Calculated properties

rev-vdW-DF2//r²SCAN+rVV10 gives the reaction SiCl4(g) → SiCl3* + Cl* (dissociative adsorption) at the two atoms of one dimer (bare Ge and bare Ge) on otherwise Cl-saturated Ge(001)(2×1) (slab model with a 2.56 nm² lateral cell) (remark: r2SCAN+rVV10 missed its lab check on barriers) a transition-state energy relative to the adsorbed state of 0.93 eV, a TS energy vs. separated reactants of 0.35 eV, a reverse reaction barrier of 1.31 eV and a maximum uphill energy along the reaction pathway, from any state to any later one of 0.93 eV.

rev-vdW-DF2//r²SCAN+rVV10 predicts that the etch step (*Si)2(*SiH)SnH + H2O2(g) → (*Si)(*SiH)SnH(OH) + *Si(OH) (H2O2 breaking the Sn-Si back bond; Sn in place of the reacting Si atom) on (2×1) Si(100) with one hydrogen atom chemisorbed on each atom of the surface dimers (simulation box with 1.18 nm² in-plane area) (remark: r2SCAN+rVV10 missed its lab check on barriers; a lower path may exist; its electronic state is in doubt; the saddle may be that of another motion) has an intrinsic activation barrier (referenced to the adsorbed reactants) of 0.80 eV, an ETS (relative to separated reactants) of 0.51 eV, an activation energy of the reverse reaction of 4.21 eV and a largest energy rise from any state to a later one on the reaction profile (overall barrier) of 0.80 eV.

rev-vdW-DF2//r²SCAN+rVV10 predicts that the etch step (*C)3Si• + CH2F2(g) → (*C)3SiF + CH2F(g) (the dangling bond taking F from CH2F2) on hydrogen-terminated 4H-SiC(0001) with one Si-H bond per top-layer Si atom (simulation box with 0.98 nm² in-plane area) (remark: r2SCAN+rVV10 missed its lab check on barriers; on the hexagonally stacked one of this polytype's two terraces; semilocal DFT tends to lower or remove radicals' barriers) has an intrinsic activation barrier (referenced to the adsorbed reactants) of 0.63 eV, an ETS (relative to separated reactants) of 0.49 eV, a reverse barrier height measured from the adsorbed product state of 1.87 eV and an overall energy barrier (largest increase from any state to a subsequent one, including desorption) of 0.63 eV.

HSE06-D3(BJ)//r²SCAN+rVV10 with a ωB97M-V cluster correction gives the etch step (*N)2(*NH)SiF + HF(g) + H2O(g) → (*N)(*NH)SiF2 + *NH + H2O(g) (HF breaking the Si-N back bond (to *N), with H2O as the proton's relay) on β-Si3N4(0001) surface with 6.0 F atoms and 6.0 NH groups per nm² (simulation box with 1.50 nm² in-plane area) (remark: r2SCAN+rVV10 missed its lab check on barriers) an intrinsic activation barrier (referenced to the adsorbed reactants) of 1.40 eV, an ETS (relative to separated reactants) of 0.53 eV and a reverse barrier height measured from the adsorbed product state of 0.80 eV.

RPBE//r²SCAN+rVV10 gives the reaction O-H* + AlBr3 → O-AlBr2* + HBr (first ligand exchange) on α-cristobalite SiO2(101) with a single-silanol surface concentration of 4.9 × 10¹⁴ cm⁻² (simulation box cross-sectional area: 1.63 nm2) (remark: r2SCAN+rVV10 missed its lab check on barriers; a lower path may exist) an Ea (largest rise from a local minimum to a saddle point) of 0.82 eV, an energy of the transition state with respect to the infinitely separated reactants of 0.08 eV and a reverse Ea, largest rise from a local minimum to a saddle along the reverse path of 0.52 eV.

HSE06-D3(BJ)//r²SCAN+rVV10 gives the reaction C2H2(g) → C2H2* (addition to dangling bonds; one C atom bonds to each site) at two top atoms that face each other across a trough (bare Ge and bare Ge) on H/Si(110) surface, H-covered everywhere but the reaction site (slab model with a 1.25 nm² lateral cell) (remark: r2SCAN+rVV10 missed its lab check on barriers; a lower path may exist) a transition-state energy relative to the adsorbed state of 0.11 eV, a TS energy vs. separated reactants of -0.10 eV, a reverse reaction barrier of 2.26 eV and a maximum uphill energy along the reaction pathway, from any state to any later one of 0.11 eV.

r²SCAN+rVV10 predicts that the reaction N-AlMeCl* + NH2 → N-AlCl(NH2)* + Me (ligand's substitution by a radical; following N-H* + AlMe2Cl → N-AlMeCl* + CH4; the grafted Al is bonded to one N and one NH2 of the surface) on AlN(10-10), with one NH2 on each top Al and one H on each top N (0.93 nm² cell) (remark: not checked against measurements) has a transition-state energy above the adsorbed reactants of 0.86 eV, an energy of the transition state with respect to the infinitely separated reactants of 0.65 eV and an Ea,rev (from adsorbed products) of 2.06 eV.

rev-vdW-DF2//r²SCAN+rVV10 predicts that the etch step *AsH2 + *AsH → *As + AsH3(g) (AsH3 forming from AsH2 and a neighbouring AsH; once the site has reacted with 3 HCl) on GaAs(110) (clean surface) (simulation box with 1.35 nm² in-plane area) (remark: not checked against measurements; the initial surface may have a lower form) has an Ea of 1.42 eV.

RPBE//r²SCAN+rVV10 predicts that the reaction O-H* + O-Ta(NtBu)(NEt2)2* → (O)2Ta(NtBu)(NEt2)* + HNEt2 (later ligand exchange; following O-H* + Ta(NtBu)(NEt2)3 → O-Ta(NtBu)(NEt2)2* + HNEt2; the grafted Ta is bonded to one O of the surface) on amorphous Ta2O5 with 4.7 OH per nm² (1.27 nm² cell) (remark: r2SCAN+rVV10 missed its lab check on barriers; may be largely strain; one patch of a glass that a learned potential made; other bonds change too; the starting surface has a lower form) has an Ea of 0.53 eV, an activation energy of the reverse reaction starting from the adsorbed products of 0.18 eV and an overall energy barrier including desorption (largest rise from any state to a later one) of 0.53 eV.

ωB97M-V//r²SCAN+rVV10 predicts that the ligand transfer F* + Al(CH3)3 → CH3* + AlF(CH3)2, which hands CH3 to a top Hf atom (originally bonded to 6 F; already with 2 CH3 in place of as many F) on (100) HfF4 (periodic surface cell, 1.52 nm² in area) (remark: r2SCAN+rVV10 missed its lab check on barriers; a higher saddle may lie on the way; a lower path may exist; the barrier may be largely the molecule's release from another site; the saddle covers only part of the step; the saddle may be that of another motion) has a ΔE‡ relative to the adsorbed state of 1.77 eV and an ETS relative to the separated reactants of 0.39 eV.

rev-vdW-DF2//r²SCAN+rVV10 predicts that the ligand transfer F* + GeCl4 → Cl* + GeFCl3, which hands Cl to a top Al atom (originally bonded to 2 O and 2 F) on fluorinated α-Al2O3(0001), with 10.2 F per nm² (1.37 nm² cell) (remark: r2SCAN+rVV10 missed its lab check on barriers; the starting site has a lower form) has a ΔE‡ relative to the adsorbed state of 0.40 eV, an ETS relative to the separated reactants of 0.10 eV and an Ea,rev (from the adsorbed products) of 0.29 eV.

RPBE//r²SCAN+rVV10 gives the ligand transfer F* + Zn(acac)2 → acac* + ZnF(acac), which hands acac to a top Zn atom (originally bonded to 4 F and 1 O) on fluorinated (10-10) facet of wurtzite-phase ZnO carrying 11.9 F per square nanometre (periodic surface cell, 1.34 nm² in area) (remark: r2SCAN+rVV10 missed its lab check on barriers; a higher saddle may lie on the way; a lower path may exist; crowded by its periodic images; the saddle may be that of another motion; the surface is metastable, as it has a lower form) a ΔE‡ relative to the adsorbed state of 1.32 eV, an ETS relative to the separated reactants of 1.55 eV and an Ea,reverse relative to an intermediate of 0.15 eV.

rev-vdW-DF2 on r²SCAN+rVV10 geometries gives the reaction Zn-O + NH3 → Zn-NH2 + H-O of one molecule with one Zn-O bond in InGaZnO4 (amorphous) (at one 1.97 Å bond picked for a low transition state, with the attacked Zn bonded to 5 O, and the leaving O to 2 Zn, 1 Ga and 1 In at angles of 91°, 104° and 148° to the bond) (remark: barely checked against measurements; a learned potential made the glass; other bonds change too; probably about 0.2 eV too low, to judge by coupled cluster on molecules; the search is unsure in glasses with a metal; includes the molecule's move from another atom, where it may react more easily; the attacked bond doesn't fully break; a higher saddle may lie on the way) an activation energy relative to the molecule's lowest-energy state next to the bond of 0.77 eV.

r²SCAN+rVV10 predicts that the reaction O-H* + O-AlMe(OiPr)* → (O)2Al(OiPr)* + CH4 (later ligand exchange; following O-H* + AlMe2(OiPr) → O-AlMe(OiPr)* + CH4; the grafted Al is bonded to two O and one OH of the surface) on (001) surface of monoclinic HfO2, hydroxylated with 7.6 bridging OH per nm² (simulation box cross-sectional area: 1.06 nm2) (remark: this method missed its lab check on barriers) has an Ea of 0.95 eV and an Ea,rev (from adsorbed products) of 1.10 eV.

r²SCAN+rVV10 predicts that the reaction H* + H* → H2(g) (recombinative desorption) at two bonded surface atoms (Ga-H and Sb-H) on otherwise clean GaAs(110) surface (slab model with a 1.35 nm² lateral cell) (remark: this method missed its lab check on barriers) has an Ea of 1.06 eV and an activation energy of the reverse reaction starting from the adsorbed products of 1.24 eV.